Formula & System & Functional & Mean distance from Mg to 3 N neighbours (for the defect's Mg) [Å] \\
\hline
β-Si$_3$N$_4$ & N-site vacancy complexed with Mg substituting for Si, Cs-symmetric defect, net charge +1 & HSE06 at r2SCAN's lattice & 1.908 \\